Formula	Space group	Method	Maximum on-site magnetic moment [Bohr magnetons]	Saturation magnetization [T]	Lowest energy among non-FM spin configurations, referenced to FM [meV per magnetic atom]
W2AlO6	P42/mnm	r²SCAN	0.16	0.00	-17.5